O$_{3}$ on bare θ-phase TaN(0001) terminating in Ta, coverage 1.12 per nm², reacted: split into 3 × O (on Ta), 2 O-O bonds opened by r2SCAN+rVV10 (remark: the surface is metastable, as it has a lower form) => E$_{ads}$,nl (nonlocal dispersion part of the adsorption energy) -0.30 eV
atomic H adsorbed on Si(100)-(2×1), with one NH2 and one H on each dimer, and every NH2 on the same side of the row, at an adsorbate coverage of 0.85 per square nanometre by r2SCAN+rVV10 (remark: a self-trapped state could be lower; the gap nearly closes, so it's sensitive to the cell and method) => E$_{ads}$,nl (nonlocal dispersion part of the adsorption energy) -0.06 eV, change in zero-point energy upon adsorption 0.34 eV, largest harmonic wavenumber of the adsorbed species 3369 1/cm
atomic F adsorbed on fluorinated wurtzite ZnO(0001), with 5.6 bridging F per nm², at an adsorbate coverage of 0.92 per square nanometre by r2SCAN+rVV10 (remark: the program warned about an electronic state; a self-trapped state could be lower; the gap nearly closes, so it's sensitive to the cell and method; the slab has an unscreened polarization field) => E$_{ads}$,nl (nonlocal dispersion part of the adsorption energy) -0.08 eV, change in zero-point energy upon adsorption 0.05 eV, largest harmonic wavenumber of the adsorbed species 335 1/cm
HF adsorbed at the bare (110) facet of IrO$_{2}$, coverage 0.83 per nm², reacted: split into F (on Ir) and H (on O), 1 F-H bond opened by r2SCAN+rVV10 (remark: the thin slab distorts) => E$_{ads}$,nl (nonlocal dispersion part of the adsorption energy) -0.12 eV
atomic Cl adsorbed on hydroxylated MgO(111), with 13.1 bridging OH per nm², at an adsorbate coverage of 1.09 per square nanometre by r2SCAN+rVV10 (remark: the gap nearly closes, so it's sensitive to the cell and method) => E$_{ads}$,nl (nonlocal dispersion part of the adsorption energy) -0.09 eV, change in zero-point energy upon adsorption 0.02 eV, largest harmonic wavenumber of the adsorbed species 143 1/cm
GeCl4 adsorbed on bare Co(0001), coverage 1.19 per nm², reacted: split into Ge (on Co) and 4 × Cl (on Co), 4 Ge-Cl bonds opened by r2SCAN+rVV10 => E$_{ads}$,nl (nonlocal dispersion part of the adsorption energy) -0.86 eV
SF$_{6}$ adsorbed at the bare (100) facet of TiN, coverage 0.86 per nm², reacted: split into SF2 (unbound) and 4 × F (on Ti), 4 S-F bonds opened by r2SCAN+rVV10 => E$_{ads}$,nl (nonlocal dispersion part of the adsorption energy) -0.21 eV
HCl on GaN(10-10) with every top Ga capped by one OH and every top N capped by one H, coverage 1.01 per nm², reacted: split into Cl (unbound) and H (on O), 1 Cl-H bond opened by r2SCAN+rVV10 => E$_{ads}$,nl (nonlocal dispersion part of the adsorption energy) -0.16 eV
SOCl$_{2}$(ads) on clean Ir(111), coverage 0.98 per nm², reacted: split into SO (on Ir) and 2 × Cl (on Ir), 2 S-Cl bonds opened by r2SCAN+rVV10 => E$_{ads}$,nl (nonlocal dispersion part of the adsorption energy) -0.68 eV
SiH$_{2}$ on clean anatase TiO$_{2}$(101), adsorbed as the whole molecule, 0.86 per square nanometre by r2SCAN+rVV10 (remark: the gap nearly closes, so it's sensitive to the cell and method) => E$_{ads}$,nl (nonlocal dispersion part of the adsorption energy) -0.20 eV, change in zero-point energy upon adsorption 0.24 eV, largest harmonic wavenumber of the adsorbed species 2243 1/cm
GeH$_{4}$(ads) on clean Ta(110), coverage 0.81 per nm², reacted: split into GeH (on Ta) and 3 × H (on Ta), 3 Ge-H bonds opened by r2SCAN+rVV10 => E$_{ads}$,nl (nonlocal dispersion part of the adsorption energy) -0.31 eV
GaMe3 adsorbed on bare Rh(111), coverage 1.01 per nm², reacted: split into GaCH3 (on Rh) and 2 × CH3 (on Rh), 2 Ga-C bonds opened by r2SCAN+rVV10 => E$_{ads}$,nl (nonlocal dispersion part of the adsorption energy) -0.67 eV
atomic H adsorbed on amorphous Al2O3 with 7.2 OH per nm², coverage 0.90 per nm² by r2SCAN+rVV10 (remark: a self-trapped state could be lower; one small patch, and a learned potential made the glass; the surface is metastable, as it has a lower form; a bond of the surface opens) => E$_{ads}$,nl (nonlocal dispersion part of the adsorption energy) -0.11 eV, change in zero-point energy upon adsorption 0.30 eV, largest harmonic wavenumber of the adsorbed species 3348 1/cm
NH$_{2}$ on clean β-Ga$_{2}$O$_{3}$(010), adsorbed as the whole molecule, 0.73 per square nanometre by r2SCAN+rVV10 (remark: the gap nearly closes, so it's sensitive to the cell and method; the surface is metastable, as it has a lower form) => E$_{ads}$,nl (nonlocal dispersion part of the adsorption energy) -0.10 eV, change in zero-point energy upon adsorption 0.24 eV, largest harmonic wavenumber of the adsorbed species 3558 1/cm
HF(ads) on clean Ti(0001), coverage 0.84 per nm², reacted: split into F (on Ti) and H (on Ti), 1 F-H bond opened by r2SCAN+rVV10 (remark: the slab's magnetism is unchecked; the slab's magnetism is probably much exaggerated) => E$_{ads}$,nl (nonlocal dispersion part of the adsorption energy) -0.10 eV
HCl(ads) on clean Pd(111), coverage 0.95 per nm², reacted: split into Cl (on Pd) and H (on Pd), 1 Cl-H bond opened by r2SCAN+rVV10 => E$_{ads}$,nl (nonlocal dispersion part of the adsorption energy) -0.23 eV